Computed values

Crystal	Symmetry	Theory	Ionisation energy of a hydrogen-like donor [meV]	Effective donor Bohr radius a$_D$ [Å]	Effective static dielectric constant seen by a point charge
ZnSe2	P-421m	DFT-r2SCAN	127.5	7.9	7.2
PbIn$_2$ZnP$_4$	I$\bar{4}$2m	DFT-r2SCAN	2.1	213.0	16.3
InGaN2	Pmc21	DFT-r2SCAN	10.7	57.5	11.7
Y3In5S12	P21/m	DFT-r2SCAN	51.7	7.4	18.4
K2NaGaAs2	Ibam	r2SCAN+rVV10	19.0	33.7	11.2